First-principles data

rev-vdW-DF2 gives Al(CH₃CH(CH₂)CH₃)2F → Al(CH₃CH(CH₂)CH₃)2 + F (all species adsorbed, NiAl(100), Al termination) a Al-F distance in the transition state (breaking bond) of 3.42 Å, a magnitude of the transition state's imaginary frequency (rigid slab) of 25 cm-1 and a zero-point correction to the forward barrier of -0.02 eV.